[DFT-r2SCAN] hexagonal Cd2La [P6/mmm, No. 191]: DOS near E_F (about ±0.2 eV) = 0.728 states/eV per atom, average v_F = 5.137 10⁵ m/s
[DFT-r2SCAN] rhombohedral GaP [R-3m, No. 166], under biaxial strain of +1% in the (11-20) plane: softest optical mode frequency at q = 0 (negative if unstable) = 78.81 cm⁻¹, mean electronic dielectric constant ε_∞ = 11.11, zero-frequency electronic refractive index (directional average) = 3.333; vs observed: unstrained GaP (F-43m): refractive index 3.31 (visible); unstrained GaP (zincblende, F-43m): electronic permittivity 9.04
[DFT (LDA)] trigonal Zn3Pb3S5Se [P3m1, No. 156], using the Hg3Zn3S5Se cell parameters: calculated E_g^dir = 1.030 eV
[DFT (LDA)] trigonal CSi3 [P3m1, No. 156], pressure: 1.5 GPa: DOS near E_F (about ±0.4 eV) = 0.194 states/eV per atom
[DFT-PBEsol] tetragonal SnGaCo3Mn3 [P4mm, No. 99]: atomic volume = 12.4 A^3/atom
[AM05] BaSrTi2O6 [P4/mmm], +0.8% uniaxial strain along [001]: strain energy = 0.655 meV per atom, uniaxial stress (+ tensile, − compressive) = 2.128 GPa
[DFT-PBEsol] CoAl3 [Pm-3m], +1.5% uniaxial strain along [111]: calculated band gap E_g = 0.00 eV
[DFT-PBE] trigonal CrTiN2 [P3m1, No. 156], ε_[0001] = +1.5%, uniaxial: magnetization M = 0.55 μB/atom